Calculated properties

## monoclinic HfO2 (P21/c), Ti on Hf's site, charge -2, spin 1, about C1 symmetry, nucleus: Ti with 7 O at 2.14 to 2.34 Å, part of the defect and with the most spin
HSE06 results
remark: transition-metal guests' couplings missed their lab check; the orbital term is left out, and may be large
axial component of the ⁴⁷Ti hyperfine tensor, (A∥ − a_iso)/2: -2.96 MHz

## rutile TiO2 (P42/mnm), vacancy of O, charge 0, spin 1, about C1 symmetry, nucleus: Ti with 6 O at 2.00 to 2.03 Å, with the most spin
HSE06 results
remark: hardly checked against measurements for such a metal; the orbital term is left out, and may be large
axial component of the ⁴⁷Ti hyperfine tensor, (A∥ − a_iso)/2: 6.68 MHz